reaction Ru(Me-amd)2(CO)2(g) + SiH4(g) → Ru(s) + SiH3N(C(CH3)(NCH3))(CH3)(g) + CH3NHCHCH2(g) + CH2NH(g) + 2 CO(g), Me-amd: N,N'-dimethylacetamidinate
functional: rev-vdW-DF2
remark: this method missed its lab check, putting depositions too far uphill
ΔrG at 200 °C, pi = 1 bar for every gas: 0.28 eV
ΔrG at 300 °C, pi = 1 bar for every gas: -0.19 eV